{"compound": "CoRu3Ni2Ga6", "space_group": "I4mm", "method": "DFT-r2SCAN", "remark": "doubtful: it includes the strain energy of another functional's geometry", "alloy formation enthalpy from the P4/mmm parent compounds Co2NiGa3 and Ru2NiGa3 [meV atom⁻¹]": -2.189}